Task: estimate the r2SCAN on HSE06 geometries result for a ruthenium-on-aluminum substitution (Ru_Al) in wurtzite AlN (P63mc, #186) (charge +2, spin 1/2, about Cs symmetry, nucleus: Ru with 4 N at 1.86 to 1.96 Å, part of the defect and with the most spin) (remark: not checked against measurements).
Answer: ¹⁰¹Ru quadrupole coupling constant CQ 167 MHz